Calculated properties

## tungsten dinitride (WN2) (P-6m2), (11-20) slab, 4.3 Å thin film
PBE results
remark: doubtful: it includes the strain energy of another functional's geometry
surface energy: 3.57 J/m²

## AgAu4 (Immm), (001) slab, 22.1 Å thin film
PET-OMAD-S (machine-learned potential) results
surface energy: 1.16 J/m²

## Nb2Se3 (P21/m), (010) slab, 6.9 Å thin film
PET-OMat-S (machine-learned potential) results
surface energy: 0.71 J/m²

## Co2MoB4 (Immm), (001) slab, 18.6 Å thin film
r2SCAN results
remark: doubtful: it includes the strain energy of another functional's geometry
surface energy: 2.54 J/m²

## costibite (cobalt antimony sulfide), (100) slab, 7.2 Å thin film
r2SCAN results
remark: doubtful: it includes the strain energy of another functional's geometry
surface energy: 1.26 J/m²

## Ir5Ru (C2/m), (010) slab, 4.0 Å thin film
r2SCAN results
remark: doubtful: it includes the strain energy of another functional's geometry
surface energy: 3.08 J/m²

## AlGaP2 (R3m), (11-20) slab, 3.9 Å thin film
PBE results
remark: doubtful: it includes the strain energy of another functional's geometry
surface energy: 0.69 J/m²

## AuCuBi (P4/nmm), (100) surface, 6.3 Å film
PBE results
remark: doubtful: it includes the strain energy of another functional's geometry
surface energy: 0.63 J/m²